Simulation summary

With SevenNet-l3i5 (machine-learned potential), we obtain for Pb2ZrTaO6 in Fm-3m an energy of formation of -2.24 eV per atom.
With LAK, we obtain for SrHfP2O8 in P-3m1 an energy of formation of -3.17 eV per atom.
Calculations on Sc2Al3SiGe in P-1 (P-1 order with 100% unlike pairs) with DFT (LDA) (remark: doubtful: it includes the strain energy of another functional's geometry) yield an energy of formation of -0.56 eV per atom.
Calculations on BeSe2 in Pnnm with SCAN yield an energy of formation of -0.33 eV per atom.
Calculations on SrMg2Bi2O8 in R-3 with MACE-MPA-0 (machine-learned potential) yield an energy of formation of -1.73 eV per atom.
Calculations on calcium stannate in I4/mcm with DFT-r2SCAN yield an energy of formation of -2.47 eV per atom.
With PET-OMat-S (machine-learned potential), we obtain for LaPtGe2Si in I4mm an energy of formation of -0.79 eV per atom.
With MACE-MPA-0 (machine-learned potential), we obtain for Ru2NiGe2 in I4mm an energy of formation of -0.15 eV per atom.
Calculations on Al7AsSb6 in I-4m2 with PET-OMat-S (machine-learned potential) yield an energy of formation of -0.18 eV per atom.
With DFT-PBEsol, we obtain for CaScSn6 in P4/mmm an energy of formation of -0.42 eV per atom.
Calculations on Sc6NiZn5 in Immm with DFT-PBEsol yield an energy of formation of -0.40 eV per atom.
Calculations on HgZnS2 in P63mc with PET-OMat-S (machine-learned potential) yield an energy of formation of -0.44 eV per atom.
With DFT-r2SCAN, we obtain for TiAlCu3 in R-3m (R-3m order with 57% unlike pairs) an energy of formation of -0.17 eV per atom.
With DFT-PBEsol, we obtain for TiTaCo3Cu in R3m an energy of formation of -0.19 eV per atom.
Calculations on NaAlSSe in R3m with SevenNet-0 (machine-learned potential) yield an energy of formation of -1.08 eV per atom.
Calculations on VBr2Cl in Ama2 with r²SCAN+rVV10 yield an energy of formation of -1.46 eV per atom.
Calculations on Fe2ZrGe2 in I4/mmm with AM05 (remark: doubtful: it includes the strain energy of another functional's geometry) yield an energy of formation of -0.43 eV per atom.
Calculations on BaHgAsF in P4/nmm with PBEsol+D3(BJ) (remark: doubtful: it includes the strain energy of another functional's geometry) yield an energy of formation of -1.77 eV per atom.
With N12, we obtain for ZrAgZn2 in Fm-3m an energy of formation of -0.15 eV per atom.
Calculations on Ta4CoW5 in P4/mmm with DFT-r2SCAN yield an energy of formation of 0.00 eV per atom.
With DFT-r2SCAN, we obtain for Ti2WGa2 in P4/mbm an energy of formation of -0.36 eV per atom.
Calculations on Ti2AlSi2 in Immm with RPA@r²SCAN yield an energy of formation of -0.51 eV per atom.
Calculations on C5H4N2O3Te2 in P-1 with r²SCAN+D4 (remark: doubtful: it includes the strain energy of another functional's geometry) yield an energy of formation of -0.29 eV per atom.
Calculations on MnRuRhGa in R3m with DFT-PBEsol yield an energy of formation of -0.35 eV per atom.